{"compound": "hcp Ag", "space_group": "P63/mmc", "experiment": "Ag (fcc, Fm-3m): bulk modulus = 104 GPa (293 K, adiabatic)", "method": "r2SCAN", "incompressibility [GPa]": 102}